wurtzite indium(III) antimonide by PBEsol (remark: doubtful) -> C44 16.12 GPa, Poisson's ratio (Voigt–Reuss–Hill average) 0.312, Vickers hardness (empirical model) 2.783 GPa, speed of sound (longitudinal, polycrystalline) 3.450 km/s, transverse sound velocity v_t of the polycrystalline aggregate 1.803 km/s, elastic Debye temperature θ_D 184.2 K; vs expt.: InSb (F-43m): microindentation hardness 225 kgf/mm², longitudinal speed of sound 3.7 km/s, transverse speed of sound 1.91 km/s (293 K); InSb (sphalerite, F-43m): Poisson's ratio 0.27; InSb (zincblende, F-43m): Debye temperature 202.5 K (from elastic constants, referred to 0 K)
Bi2 Mg4 O9 in P3̄c1, #165 by PET-MAD-S 1.6 (machine-learned potential) -> C44 74.11 GPa, Poisson's ratio (Voigt–Reuss–Hill average) 0.267, speed of sound (longitudinal, polycrystalline) 6.210 km/s, transverse sound velocity v_t of the polycrystalline aggregate 3.502 km/s, elastic Debye temperature θ_D 514.2 K